Calculated properties

With r²SCAN, we obtain for a Zn atom (bonded to 4 O; 3.60 Å from the defect) at interstitial H (charge -1; as H on metal; nearest metals Zn at 1.6 Å, Zn at 1.8 Å, In at 2.7 Å, Zn at 3.2 Å and Zn at 3.6 Å) in melt-quenched amorphous InGaZnO4 (quench rate 270 K/ps) (remark: not checked against measurements; a learned potential made the glass; the structure isn't a minimum in HSE06; usually not the lowest form at this charge; without the cell's charged background, about 0.2 eV higher per unit of positive charge; with the core hole its sign may differ) an initial-state Zn 1s binding-energy shift (relative to its element's mean in the defect-free film) of -0.72 eV and an initial-state Zn 1s binding-energy shift (relative to the same atom without the defect) of 0.00 eV.